{"formula": "amorphous form of InGaZnO₄", "case": "O atom (neighbours Ga at 1.89 Å (which has 4 O), Zn at 1.96 Å (5 O), In at 2.14 Å (4 O), Zn at 2.16 Å (5 O); 2.71 Å from the defect) at interstitial H (charge -1; as H on metal; nearest metals Zn at 1.8 Å, In at 2.0 Å, Ga at 2.8 Å, Ga at 3.1 Å and In at 3.2 Å)", "xc": "HSE06 on r²SCAN geometries", "remark": "such values missed their lab check; a learned potential made the glass; usually not the lowest form at this charge", "¹⁷O quadrupole coupling constant (C_Q) [MHz]": -3.98, "quadrupolar asymmetry": 0.53}
{"formula": "alpha-quartz SiO₂", "case": "oxygen-site fluorine, charge +1, atom: O with 2 Si at 1.58 to 1.64 Å, 2.6 Å from the defect", "xc": "r2SCAN", "ground-state partial charge on oxygen from Bader analysis [e]": -1.60, "change in O Bader charge relative to the perfect crystal [e]": 0.02}